Crystal; Symmetry; Case; Functional; Remark; Result
tetragonal AlRh4La2Ge3; P-4m2; neutral Va_{Rh} defect (site 3 of 3), 30-atom cell, chemical potentials of the pure elements; HSE06 hybrid DFT; doubtful: it includes the strain energy of another functional's geometry; defect formation energy 1.9 eV
tetragonal Al3Mn4Ta; P4/mmm; (110) facet, 6.3-Å-thick slab; HSE06 hybrid DFT; -; largest spin moment on one atom 4.100 μB
trigonal Au6GeBi2; P-3m1; (10-10) facet, 10.1-Å-thick slab; HSE06 hybrid DFT; -; work function 4.6 eV
rhombohedral V3TaTi4C4; R3m; -; AM05; -; density of states within about 0.4 eV of the Fermi level 0.836 states/eV per atom
rhombohedral Ga3In4As6Sb; R3m; neutral Va_{In} defect (site 4 of 4), supercell size: 42 atoms; DFT-LDA; -; calculated gap between filled and empty levels 0.000 eV
CsRbSn2O3; R-3m; P substituting for O, 1 in 12; DFT (PBEsol); -; substitution energy 4.7 eV
YScAuAg; F-43m; -; r2SCAN+D3(BJ)-ATM; -; "density of states within about 0.2 eV of the Fermi level 0.624 states/eV per atom; mean Fermi velocity 4.687 10⁵ m/s"
tetragonal Cu2Ta3; I4/mmm; neutral Va_{Ta} defect (14-fold site), Cu-rich limit, 25-atom supercell; r2SCAN meta-GGA; -; defect formation energy 3.1 eV
orthorhombic WMnAl2O8; Cmmm; -; DFT-LDA; -; largest spin moment on one atom 2.585 μB
Ru2PtNiAl4; P4mm; -; r2SCAN meta-GGA; -; energy of formation -0.8 eV/atom
Cd4HgS3Te2; Cm; -; r2SCAN+D4; -; energy of formation -0.6 eV/atom
monoclinic Sn3TaS4Se4; P2/m; neutral Va_{S} defect (next to 3 Sn), supercell size: 24 atoms; SOGGA; -; density of states within about 0.4 eV of the Fermi level 0.299 states/eV per atom